How well do first-principles methods describe high-pressure clinoenstatite (MgSiO3) (C2/c)?

Bulk modulus. Calculations give 121 GPa with r2SCAN+U and 121 GPa with r2SCAN. Measurements give 104 GPa (clinoenstatite HP-C2/c, high-pressure phase), 106.4 GPa (high-pressure clinoenstatite, 300 K, isothermal, uncertainty 17 GPa) and 106.9 GPa (high-pressure clinoenstatite, 300 K, isothermal, uncertainty 26 GPa).